Simulation summary

At the PBEsol level, PtInGa (F-43m) shows an alloy formation enthalpy from the Fm-3m parent compounds PtIn2 and PtGa2 of 47.91 meV/atom.